Simulation summary

LAK on r²SCAN geometries gives an O atom (bonded to 1 Ga and 2 Zn; to 1 In, 1 Ga and 2 Zn without the defect; 3.26 Å from the defect) at an O vacancy holding two H (charge 0; as two H on metals; the missing O was bonded to 1 In, 1 Ga and 1 Zn; nearest metals Zn at 2.1 Å, In at 2.1 Å, Zn at 2.7 Å, Ga at 3.0 Å and Ga at 3.1 Å) in amorphous InGaZnO4 (cooled at 3 K/ps) (remark: such values missed their lab check; a learned potential made the glass) a ¹⁷O quadrupole coupling C_Q (eQV_zz/h) of 4.23 MHz.